Computed values

| crystal | space group | case | functional | result | lab value |
|---|---|---|---|---|---|
| ordered Sr₀.₃₇₅Ca₀.₆₂₅ | R3̄m, no. 166 | V_Sr× center (next to 3 Ca and 9 Sr), 32 atoms/cell | HSE06 | electronic DOS in a window of about ±0.4 eV centered on the Fermi energy 0.946 states/eV per atom | - |
| Sc₄BiTe₂Se | P2/m, no. 10 | S_Se center, on 1 of 4 sublattice sites | r²SCAN | electronic DOS in a window of about ±0.4 eV centered on the Fermi energy 0.523 states/eV per atom | - |
| Ba₃Cu₄Sb₄ | P1̄, no. 2 | - | PBEsol | electronic DOS in a window of about ±0.4 eV centered on the Fermi energy 0.272 states/eV per atom | - |
| ordered Zr₀.₆₂₅Ti₀.₃₇₅N | P2/m, no. 10 | Zr_Ti× center (site 2 of 3), 32 atoms/cell | r²SCAN | electronic DOS in a window of about ±0.4 eV centered on the Fermi energy 0.362 states/eV per atom | - |
| manganese aluminum (MnAl) | Pm3̄m, no. 221 | - | HSE06 | electronic DOS in a window of about ±0.4 eV centered on the Fermi energy 0.331 states/eV per atom; spin polarization near EF -56.40 %; highest spin magnetic moment among all atomic sites 3.915 Bohr magnetons | MnAl (τ, P4/mmm): ordered moment = 1.94 μB (for Mn) |
| BaAg₆P₂ | P4/mmm, no. 123 | - | PBEsol | electronic DOS in a window of about ±0.4 eV centered on the Fermi energy 0.284 states/eV per atom | - |
| CoNi₂Au₃Sn₆ | C2/m, no. 12 | Pd_Ni center, 16.7% Pd doping | r²SCAN | electronic DOS in a window of about ±0.4 eV centered on the Fermi energy 0.447 states/eV per atom | - |
| Ti₂SbS | R3m, no. 160 | - | r²SCAN | electronic DOS in a window of about ±0.4 eV centered on the Fermi energy 0.677 states/eV per atom | - |
| Y3Zn2Ga | P4/mmm | neutral O interstitial, 24-atom cell | OFR2 | electronic DOS in a window of about ±0.4 eV centered on the Fermi energy 0.660 states/eV per atom | - |
| La₄GeAs₂ | I4̄2d, no. 122 | Pb_Ge center, on 1 of 4 sublattice sites | LDA | electronic DOS in a window of about ±0.4 eV centered on the Fermi energy 0.763 states/eV per atom | - |
| Hf₂ZrC₂N | P3m1, no. 156 | - | PBEsol | electronic DOS in a window of about ±0.4 eV centered on the Fermi energy 0.172 states/eV per atom | - |
| Ca₃Pd₇Ag₂ | C2/m, no. 12 | V_Ag× center, 36 atoms/cell | r²SCAN | electronic DOS in a window of about ±0.4 eV centered on the Fermi energy 0.437 states/eV per atom | - |
| In₇As₅Sb₂ | Immm, no. 71 | V_In× center (site 2 of 4), 28 atoms/cell | HSE06 | electronic DOS in a window of about ±0.4 eV centered on the Fermi energy 0.484 states/eV per atom | - |
| SrCuO2 | Cmcm | S substituting for O (3-fold site), 1 in 16 | BLYP | electronic DOS in a window of about ±0.4 eV centered on the Fermi energy 0.169 states/eV per atom | - |
| Co2Al2Ge | P-3m1 | neutral Ge vacancy, 30-atom cell | PBEsol | electronic DOS in a window of about ±0.4 eV centered on the Fermi energy 0.711 states/eV per atom; spin polarization near EF -11.11 %; total magnetization of the cell 2.501 Bohr magnetons; highest spin magnetic moment among all atomic sites 0.376 Bohr magnetons | - |
| PdNiGe | P4/nmm, no. 129 | As_Ni center, on 1 of 8 sublattice sites | HSE06 | electronic DOS in a window of about ±0.4 eV centered on the Fermi energy 0.317 states/eV per atom | - |